Calculations on S substituting for I in Cs2TaI6 (Fm-3m) (1 in 24) with DFT-LDA yield a density of states within about 0.4 eV of the Fermi level of 0.646 states/eV per atom.

With DFT-LDA, we obtain for Pd3TiSr2As4 (#115) a density of states within about 0.4 eV of the Fermi level of 0.490 states/eV per atom.

With GGA-PBEsol, we obtain for PdCo3 (#123) a density of states within about 0.4 eV of the Fermi level of 1.094 states/eV per atom, a spin polarisation near the Fermi level of -65.43 % and a largest spin moment on one atom of 1.791 μB.

With HSEsol, we obtain for Ge10Si5C (#6) a density of states within about 0.4 eV of the Fermi level of 0.051 states/eV per atom.

With GGA-PBEsol, we obtain for Mn substituting for Ti (site 3 of 3) in Ti4VO8 (C2/m) (1 in 8) a density of states within about 0.4 eV of the Fermi level of 0.470 states/eV per atom, a spin polarisation near the Fermi level of 9.82 %, a net spin moment of the cell of 4.535 μB and a largest spin moment on one atom of 1.942 μB.

Calculations on neutral interstitial Se in ordered PtS0.2Se1.8 (#156) (45-atom supercell) with r2SCAN+D3(BJ) (remark: doubtful) yield a density of states within about 0.4 eV of the Fermi level of 0.204 states/eV per atom.

Calculations on substitutional C on the B site in Cu5Pd5B2 (#216) (1/4 substitution) with GGA-PBEsol yield a density of states within about 0.4 eV of the Fermi level of 0.319 states/eV per atom.

With r2SCAN meta-GGA, we obtain for substitutional S on the Te site (site 1 of 6) in Mo3TiSe2Te6 (#156) (1/18 substitution) a density of states within about 0.4 eV of the Fermi level of 0.231 states/eV per atom.

Calculations on Ru5Nb2Ti3 (#2) with GGA-PBEsol yield a density of states within about 0.4 eV of the Fermi level of 0.702 states/eV per atom.

Calculations on a neutral Pd vacancy in Ni5PdCo2 (#55) (32-atom supercell) with r2SCAN meta-GGA yield a density of states within about 0.4 eV of the Fermi level of 1.086 states/eV per atom, a spin polarisation near the Fermi level of -74.79 %, a net spin moment of the cell of 32.09 μB and a largest spin moment on one atom of 2.147 μB.

Calculations on Mo3W2Ta (#123) with DFT-LDA yield a density of states within about 0.4 eV of the Fermi level of 0.507 states/eV per atom.

With GGA-PBEsol, we obtain for a neutral Pt vacancy in ZnPtSr (#129) (24-atom supercell) a density of states within about 0.4 eV of the Fermi level of 0.447 states/eV per atom.

With GGA-PBEsol, we obtain for substitutional Pb on the Al site (site 3 of 4) in Al8Hf3Sc (#156) (1/24 substitution) a density of states within about 0.4 eV of the Fermi level of 0.403 states/eV per atom.

Calculations on a neutral Hf vacancy in Nb2ZrHfN4 (#156) (32-atom supercell) with GGA-PBEsol yield a density of states within about 0.4 eV of the Fermi level of 0.322 states/eV per atom.

Calculations on substitutional Pb on the Ta site in SnTa2 (#139) (1/18 substitution) with r2SCAN+SOC yield a density of states within about 0.4 eV of the Fermi level of 0.477 states/eV per atom.

With optPBE-vdW, we obtain for Nb5Te4 (I4/m) a density of states within about 0.4 eV of the Fermi level of 0.659 states/eV per atom.

With GGA-PBEsol, we obtain for SnAg3Ba (#107) a density of states within about 0.4 eV of the Fermi level of 0.431 states/eV per atom.

With rVV10, we obtain for CrN (#139) a density of states within about 0.4 eV of the Fermi level of 0.456 states/eV per atom and a largest spin moment on one atom of 2.295 μB. When CrN (NaCl type) is measured, the ordered moment is 2.4 μB (for Cr, low temperature, neutron diffraction).

Calculations on Ti3NTe (#63) with vdW-DF3-opt2 yield a density of states within about 0.4 eV of the Fermi level of 0.723 states/eV per atom.

Calculations on Ag2PtBa4 (#2) with r2SCAN meta-GGA yield a density of states within about 0.4 eV of the Fermi level of 0.601 states/eV per atom.

With vdW-DF3-opt1, we obtain for PtTaSe3Te (#8) a density of states within about 0.4 eV of the Fermi level of 0.481 states/eV per atom.

With GGA-PBEsol, we obtain for substitutional Ru on the Co site (site 4 of 7) in Co7Rh6Ir (#156) (14.3% Ru-doped) a density of states within about 0.4 eV of the Fermi level of 1.268 states/eV per atom, a spin polarisation near the Fermi level of -0.83 %, a net spin moment of the cell of 10.66 μB and a largest spin moment on one atom of 1.805 μB.

With HSE06+D3(BJ), we obtain for a neutral Se vacancy (site 3 of 7) in TaSn3SSe7 (Pm) (24-atom cell) a density of states within about 0.4 eV of the Fermi level of 0.229 states/eV per atom.

Calculations on substitutional Ti on the Mn site (site 1 of 2) in AuMn4C2As (#187) (1/16 substitution) with r2SCAN+rVV10 yield a density of states within about 0.4 eV of the Fermi level of 0.394 states/eV per atom, a spin polarisation near the Fermi level of -14.53 %, a net spin moment of the cell of 38.16 μB and a largest spin moment on one atom of 2.848 μB.

With SOGGA, we obtain for substitutional Ge on the Sb site in Mn2TiSb (#225) (1/8 substitution) a density of states within about 0.4 eV of the Fermi level of 0.811 states/eV per atom, a spin polarisation near the Fermi level of -54.50 %, a net spin moment of the cell of 8.549 μB and a largest spin moment on one atom of 0.810 μB.

With SOGGA, we obtain for a neutral Cu vacancy (next to 10 Cu and 2 Rh) in Cu7Rh (#225) (32-atom supercell) a density of states within about 0.4 eV of the Fermi level of 0.521 states/eV per atom.

With HSE12, we obtain for Co4AgSe8 (F-43m) a density of states within about 0.4 eV of the Fermi level of 0.316 states/eV per atom.

With GFN1-xTB (tight binding), we obtain for NbPtS3Se (Pm) (remark: doubtful: it relaxed to a cell whose proportions differ from the given one's by over 8%) a density of states within about 0.4 eV of the Fermi level of 0.644 states/eV per atom.

With r2SCAN meta-GGA, we obtain for a neutral Al-on-Co antisite in Al5Co (#140) (24-atom supercell) a density of states within about 0.4 eV of the Fermi level of 0.330 states/eV per atom.

Calculations on a neutral Ba vacancy in Ba4BiP (P4/mmm) (24-atom cell) with WC yield a density of states within about 0.4 eV of the Fermi level of 0.876 states/eV per atom.

With r2SCAN meta-GGA, we obtain for neutral interstitial In in In3Se2S2 (#160) (28-atom supercell) a density of states within about 0.4 eV of the Fermi level of 0.168 states/eV per atom.

Calculations on substitutional P on the N site in InZr2N (#194) (25% P-doped) with HSE06 hybrid DFT yield a density of states within about 0.4 eV of the Fermi level of 0.345 states/eV per atom.